According to LAK + Boltzmann transport, CsCl-type IrAl(110) under a thin melt-quenched Al2O3 layer (layer of 49 atoms per nm², mean of 2 samples, 101 Å² surface cell) (remark: the same calculation in r2SCAN missed its lab check on pure metals; a learned potential made the layer; a wider cell would probably scatter more) has a diffuse scattering fraction 1 - p (0 for specular scattering) of 0.409, a ⟨Δρ·d⟩ per surface, average over current directions, thick film of 19.95 μΩ cm nm, a (ρ − ρ_bulk)·d per surface of a thick film, current parallel to [001] of 10.86 μΩ cm nm and a (ρ − ρ_bulk)·d per surface of a thick film, current parallel to [1-10] of 29.31 μΩ cm nm. According to HSE06-D3(BJ)//r²SCAN+rVV10, the etch step (*Si)(*SiH)2Si(OH) + H2O(g) → (*Si)(*SiH)Si(OH)2 + *SiH2 (H2O breaking the Si-Si chain bond) on H-covered Si(110) with one adatom bound to each topmost Si (1.25 nm² cell) (remark: its k-points omit Γ, so the gap may be too wide) has a calculated E_gap (thin slab, incl. surface states, before reaction) of 2.51 eV, a highest occupied orbital energy of the initial slab on the absolute vacuum scale of -5.63 eV, an E_LUMO − E_vac of the slab before reaction of -3.12 eV, a calculated gap between the highest occupied and lowest unoccupied levels of the thin slab at the TS, including surface states of 2.47 eV and a calculated electronic gap of the thin slab model with surface-bound products, counting surface states of 2.48 eV.